DFT results

transition-state theory on r2SCAN+rVV10 run on a-Al2O3 (7.2 OH/nm²), reaction [C6H5N]H* + MoO2Br2 → [C6H5N]MoO2Br* + HBr at a full inhibitor layer of aniline (bound by aniline + OH* → C6H6N* + H2O; 4.5 per nm²), less one molecule per cell,, surface cell area 1.11 nm², p = 10 Pa (remark: not checked against measurements; one patch of a glass that a learned potential made; the slab has a lower form; with estimated vibrations) finished: log₁₀ of the net reaction rate per surface site (s⁻¹) at 250 °C, side reactions ignored = -4.7, log₁₀ of the net reaction rate per surface site (s⁻¹) at 400 °C, side reactions ignored = -3.9, log₁₀ of the net reaction rate per surface site (s⁻¹) at 550 °C, side reactions ignored = -3.3
transition-state theory on ωB97M-V//r2SCAN+rVV10 run on model SiOCH: methylated a-SiO2, 2.8 Si-CH3 nm⁻², 1.4 OH nm⁻², reaction MoOF4 → MoOF3* + F* (opening one of the surface's Si-O bonds), surface cell area 1.45 nm², p = 10 Pa (remark: r2SCAN+rVV10 missed its lab check on sticking probabilities; a higher saddle may lie on the way; one patch of a glass that a learned potential made; the product can fall back, so it assumes a further step that takes 1 s; the slab may have a lower form; with estimated vibrations) finished: log₁₀ of the net reaction rate per surface site (s⁻¹) at 150 °C, side reactions ignored = -12.5, log₁₀ of the net reaction rate per surface site (s⁻¹) at 250 °C, side reactions ignored = -12.7, log₁₀ of the net reaction rate per surface site (s⁻¹) at 350 °C, side reactions ignored = -12.9, log₁₀ of the net reaction rate per surface site (s⁻¹) at 450 °C, side reactions ignored = -13.0
transition-state theory on r2SCAN+rVV10 run on amorphous Si2N2O surface terminated with 1.7 NH2, 3.4 OH and 3.4 NH groups per nm², reaction O-H* + B2H6 → O-BH2* + BH3* + H2 (with further changes of bonds), surface cell area 1.18 nm², p = 10 Pa (remark: this method missed its lab check on sticking probabilities; a lower path may exist; its edge-sharing tetrahedra may be unusually reactive; one patch of a glass that a learned potential made; other bonds change too; the slab has a lower form) finished: log₁₀ of the net reaction rate per surface site (s⁻¹) at 150 °C, side reactions ignored = -4.9, log₁₀ of the net reaction rate per surface site (s⁻¹) at 250 °C, side reactions ignored = -3.8, log₁₀ of the net reaction rate per surface site (s⁻¹) at 350 °C, side reactions ignored = -3.0, log₁₀ of the net reaction rate per surface site (s⁻¹) at 450 °C, side reactions ignored = -2.4
transition-state theory on optB88-vdW//r2SCAN+rVV10 run on bare W(110) slab, reaction HfCp(NMe2)3 → Hf(C5H5)(NMe2)2* + NMe2* (HfCp(NMe2)3 = (cyclopentadienyl)tris(dimethylamido)hafnium) at a full inhibitor layer of butanethiol (bound by BuSH → C4H9* + S* + ½ H2; 2.7 per nm²), surface cell area 1.48 nm², p = 10 Pa (remark: not checked against measurements; an unconfirmed saddle; the inhibitors move aside, over an unknown barrier; the product can fall back, so it assumes a further step that takes 1 s; with estimated vibrations) finished: log₁₀ of the net reaction rate per surface site (s⁻¹) at 150 °C, side reactions ignored = -21.1, log₁₀ of the net reaction rate per surface site (s⁻¹) at 250 °C, side reactions ignored = -20.9, log₁₀ of the net reaction rate per surface site (s⁻¹) at 350 °C, side reactions ignored = -20.7
transition-state theory on optB88-vdW//r2SCAN+rVV10 run on bare Ru(0001), reaction [C5H14NSi]* + Hf(NMe2)4 → NMe2* + [C5H14NSi]Hf(NMe2)3* (Hf(NMe2)4 = tetrakis(dimethylamido)hafnium) at a full inhibitor layer of (dimethylamino)trimethylsilane (bound by SiMe3(NMe2) → SiC5H14N* + ½ H2; 1.9 per nm²), 1.57 nm² cell, gas at 10 Pa (remark: not checked against measurements; from a constrained structure, not a true saddle; the product can fall back, so it assumes a further step that takes 1 s; with estimated vibrations) finished: log₁₀ of the net reaction rate per surface site (s⁻¹) at 150 °C, side reactions ignored = -20.8, log₁₀ of the net reaction rate per surface site (s⁻¹) at 250 °C, side reactions ignored = -20.1, log₁₀ of the net reaction rate per surface site (s⁻¹) at 350 °C, side reactions ignored = -20.0
transition-state theory on optB88-vdW//r2SCAN+rVV10 run on bare Mo(110) slab, reaction HCOOH → O2CH* + H* (by O-H scission), surface cell area 1.12 nm², p = 10 Pa (remark: r2SCAN+rVV10 missed its lab check on sticking probabilities; with estimated vibrations) finished: log₁₀ of the net reaction rate per surface site (s⁻¹) at 150 °C, side reactions ignored = 4.6, log₁₀ of the net reaction rate per surface site (s⁻¹) at 250 °C, side reactions ignored = 4.5, log₁₀ of the net reaction rate per surface site (s⁻¹) at 350 °C, side reactions ignored = 4.5, log₁₀ of the net reaction rate per surface site (s⁻¹) at 450 °C, side reactions ignored = 4.5
transition-state theory on rev-vdW-DF2//r2SCAN+rVV10 run on clean TiN (100) facet, reaction [C4H9S]* + MoCp2H2 → H* + [C4H9S]MoH(C5H5)2 (MoCp2H2 = bis(cyclopentadienyl)dihydridomolybdenum) at a full inhibitor layer of butanethiol (bound by BuSH → C4H9S* + ½ H2; 5.6 per nm²), surface cell area 1.78 nm², p = 10 Pa (remark: not checked against measurements; from a constrained structure, not a true saddle; the final products' energy is unknown; the reference layer relaxed to a lower form; with estimated vibrations) finished: log₁₀ of the net reaction rate per surface site (s⁻¹) at 150 °C, side reactions ignored = -52.6, log₁₀ of the net reaction rate per surface site (s⁻¹) at 250 °C, side reactions ignored = -42.7, log₁₀ of the net reaction rate per surface site (s⁻¹) at 350 °C, side reactions ignored = -36.0
transition-state theory on r2SCAN+rVV10 run on bare Cu(111) slab, reaction HfCp(NMe2)3 → Hf(C5H5)(NMe2)2* + NMe2* (HfCp(NMe2)3 = (cyclopentadienyl)tris(dimethylamido)hafnium) at a full inhibitor layer of 1,2,4-triazole (bound by triazole → C2H2N3* + ½ H2; 5.4 per nm²), surface cell area 1.48 nm², p = 10 Pa (remark: not checked against measurements; a lower path may exist; an unconfirmed saddle; the inhibitors move aside, over an unknown barrier; with estimated vibrations) finished: log₁₀ of the net reaction rate per surface site (s⁻¹) at 150 °C, side reactions ignored = -19.7, log₁₀ of the net reaction rate per surface site (s⁻¹) at 250 °C, side reactions ignored = -16.2, log₁₀ of the net reaction rate per surface site (s⁻¹) at 350 °C, side reactions ignored = -14.4
transition-state theory on r2SCAN+rVV10 run on amorphous HfO2 with 6.7 OH per nm², reaction O-[C6H15Si]* + HfCp(NMe2)3 → O-Hf(C5H5)(NMe2)2* + [C6H15Si]NMe2 (HfCp(NMe2)3 = (cyclopentadienyl)tris(dimethylamido)hafnium) at a full inhibitor layer of butyl(dimethylamino)dimethylsilane (bound by SiMe2(nBu)(NMe2) + H* → SiC6H15* + C2H7N; 2.5 per nm²), 1.19 nm² cell, gas at 10 Pa (remark: not checked against measurements; from a constrained structure, not a true saddle; one patch of a glass that a learned potential made; the final products' energy is unknown; with estimated vibrations) finished: log₁₀ of the net reaction rate per surface site (s⁻¹) at 150 °C, side reactions ignored = -51.2, log₁₀ of the net reaction rate per surface site (s⁻¹) at 250 °C, side reactions ignored = -42.8, log₁₀ of the net reaction rate per surface site (s⁻¹) at 350 °C, side reactions ignored = -37.1
transition-state theory on r2SCAN+rVV10 run on β-Si3N4(0001) with 6.0 OH/nm² and 6.0 NH/nm², reaction N-H* + butanal → N-(butanal·H)*, surface cell area 1.50 nm², p = 10 Pa (remark: this method missed its lab check on sticking probabilities; a lower path may exist; the product can fall back, so it assumes a further step that takes 1 s; the slab has a lower form; with estimated vibrations) finished: log₁₀ of the net reaction rate per surface site (s⁻¹) at 150 °C, side reactions ignored = -25.7, log₁₀ of the net reaction rate per surface site (s⁻¹) at 250 °C, side reactions ignored = -23.6, log₁₀ of the net reaction rate per surface site (s⁻¹) at 350 °C, side reactions ignored = -22.1, log₁₀ of the net reaction rate per surface site (s⁻¹) at 450 °C, side reactions ignored = -21.0
transition-state theory on ωB97M-V//r2SCAN+rVV10 run on monoclinic ZrO2(-111), hydroxylated (4.5 bridging OH per nm²), reaction O-H* + Ru(tmm)(CO)3 → O-Ru(CO)3(tmm·H)* (Ru(tmm)(CO)3 = tricarbonyl(trimethylenemethane)ruthenium) at a full inhibitor layer of aniline (bound by aniline + OH* → C6H6N* + H2O; 2.3 per nm²), less one molecule per cell,, surface cell area 1.33 nm², p = 10 Pa (remark: not checked against measurements; other bonds change too; the product can fall back, so it assumes a further step that takes 1 s; with estimated vibrations) finished: log₁₀ of the net reaction rate per surface site (s⁻¹) at 150 °C, side reactions ignored = -11.8, log₁₀ of the net reaction rate per surface site (s⁻¹) at 250 °C, side reactions ignored = -12.0, log₁₀ of the net reaction rate per surface site (s⁻¹) at 350 °C, side reactions ignored = -12.3